First-principles data

When P1 S2 (C2/m) is calculated with r2SCAN+D3(BJ), the average distance from the P site to its 5 nearest neighbors is 2.411 Å.